Simulation summary

Mn_n (n = 6) on O-precovered Ru(0001) (¼ ML O in hcp hollows, 2×2 periodicity) (best structure from the search, no reaction with the substrate) was studied in r²SCAN+rVV10 (remark: this method missed its lab check; a larger cell may hold a lower, longer shape; rests on an intact structure that is metastable against reacting with the surface; the slab's magnetism may be an artefact), where its energy released per atom when isolated adatoms aggregate into the cluster (positive if exothermic) equals 0.17 eV, its energy cost of splitting off one atom as an isolated adatom equals 0.00 eV, its Eb = (E_slab + n E_atom − E_cluster/slab)/n equals 3.39 eV, its reaction energy for dissociation into adsorbed fragments of 4 and 2 atoms equals -0.21 eV and its reaction energy for dissociation into adsorbed fragments of 3 and 3 atoms equals -0.37 eV.

an extra iridium atom in CH2-bridged organosilicate glass (SiCOH) with a CH2 bridge fraction of 0.25 (in charge state +1, EF = (E_VBM + E_CBM)/2, averaged over the most favourable site per cell) was studied in DFT (r2SCAN) (remark: not checked against measurements; the glass is a bond-switching model), where its solution energy relative to bulk Ir equals 4.32 eV and its solution energy with a gas-phase Ir atom as reference equals -2.78 eV.

Within r²SCAN+rVV10, Ga,P-codoped polar orthorhombic Hf0.5Zr0.5O2 (Pca2₁) with 3.12% Ga and 3.12% P on the cation sites (stress-free, one SQS (Hf15Zr15GaPO64), homogeneous switching, polar layers become spacers and spacers become polar) (remark: this method missed its lab check; another path to the same state is lower; real films switch at far lower fields) is found to have a homogeneous-switching coercive field from the path's steepest slope, forward of 25.6 MV/cm and an intrinsic Ec from the steepest slope of the path (backward) of 23.2 MV/cm.

Within HSE06 on r²SCAN geometries, Cr_Ga at the perfect basal screw dislocation in gallium mononitride (P6_3mc, #186) (Burgers vector 1/3⟨11-20⟩, line along ⟨11-20⟩, core structure: shuffle set, in the middle of a six-membered ring, one defect per 12.7 Å of line) (remark: not checked against measurements) is found to have an equilibrium charge state q at the dislocation core for EF = E_VBM + Eg/2 of 0.00 e, a ground-state charge of the defect in bulk material away from the dislocation, EF at the middle of the band gap of 1 e, an ε(+1/0) − E_VBM,bulk at the core of 1.25 eV, an ε(0/-1) − E_VBM,bulk at the core of 2.48 eV, a Fermi level above the bulk VBM at which the defect in the bulk changes between charge states +1 and 0 of 2.01 eV and a Fermi level above the bulk VBM at which the defect in the bulk changes between charge states 0 and -1 of 3.05 eV.

Within hybrid DFT (HSE06), the vacancy–Zr complex (VN–ZrAl) in wurtzite aluminium nitride (charge -1, spin 1/2, about Cs symmetry, nucleus: Al with 3 N at 1.91 to 1.95 Å, 2.75 Å from the atom with the most spin) (remark: the isotropic part lacks core polarization) is found to have a smallest-magnitude principal value of the ²⁷Al hyperfine tensor of -41.7 MHz, a principal ²⁷Al hyperfine coupling of second-largest magnitude of -46.4 MHz and an aluminum-27 A-tensor principal value with the largest magnitude of -51.7 MHz.

an added argon atom in amorphous MoN (averaged over supercells, no ZPE correction) was studied in PBEsol on rescaled r²SCAN geometries (remark: not checked against measurements; a saddle's energy may be too low, if the glass itself settled; leaves out a cell with no converged saddle; for H in metallic glasses such barriers are mostly above the measured ones; a learned potential made the glass), where its activation energy for argon permeation per atom, relative to the gas equals 7.47 eV.

Within ωB97M-V/C-PCM//B3LYP-D4, peracetic acid oxidation of the Si-H bond of SiH2(OH)-H in water (3 extra explicit H2O, [etchant] = 1 M, multistep oxidation pathway) (remark: this method missed its lab check; in ωB97M-V/SMD it lies below a neighboring minimum, so is no barrier from that side) is found to have a Gibbs free energy of TS2 (2 H transfers) relative to the separated reactants at 25 °C of 72.2 kJ mol⁻¹.

The Li–Lu complex (Li_i–Lu_Hf) in baddeleyite-type hafnium(IV) oxide (minimum-energy configuration at every charge state) was studied in DD-r²SCAN (remark: the supercell may bias an open shell's anisotropy; not checked against measurements), where its gradient of formation energy against tensile biaxial strain, (001) plane, charge +1, p-type limit (EF at VBM) equals -157 meV/% and its first derivative of the defect formation energy with respect to tensile strain, [100] uniaxial stress, q = +1, Fermi level pinned at the top of the valence band equals -61 meV/%.

Al-site Os impurity at the 60° dislocation (b = 1/2⟨110⟩) in aluminium (Fm-3m, #225) (b = 1/2⟨110⟩, ξ ∥ ⟨110⟩, (111) glide plane, defect repeated periodically every 8.5 Å along the line) was studied in DFT (PBEsol) (remark: the same calculation in r2SCAN missed its lab check), where its binding energy to the dislocation (positive = attractive) equals 0.26 eV.

Within DFT (r2SCAN), zinc interstitial in amorphous Na2Si2O5 (charge state +2, averaged over the lowest-energy site in each cell) (remark: this method missed its lab check; a learned potential made the glass) is found to have a shortest interatomic distance from Zn of 1.88 Å.

Cl trapped at a vacancy of Ti in TiAlN2 (I41/amd) (Cl next to 6 N and 3 Ti and 1 Al, one Al atom moved from its own site to a site of Ti) was studied in DFT (r2SCAN), where its shortest Cl-N interatomic distance equals 2.19 Å, its shortest Cl-Ti interatomic distance equals 2.32 Å, its shortest Cl-Al interatomic distance equals 2.67 Å and its d(Cl–V_Al) with the vacancy at the nearest ideal Al site equals 0.52 Å.

Within r²SCAN+rVV10, ferroelectric t-BaTiO3(001) (P4mm) between (001)-oriented platinum plates with no voltage across them (17 cation planes, TiO2-terminated, fcc Pt strained to the film, abrupt single-domain model, Hf in place of all the outermost cations at the top interface, polarized toward the top interface, planes counted from the interface the polarization points away from) (remark: not checked against measurements) is found to have a LDOS at EF (cation plane 7) of 2e-05 per eV per cation, a LDOS at EF (cation plane 8) of 2.2e-07 per eV per cation, a LDOS at EF (cation plane 9) of 3.2e-06 per eV per cation, a LDOS at EF (cation plane 10) of 6.9e-08 per eV per cation, a LDOS at EF (cation plane 11) of 2.8e-05 per eV per cation and a LDOS at EF (cation plane 12) of 2.4e-06 per eV per cation.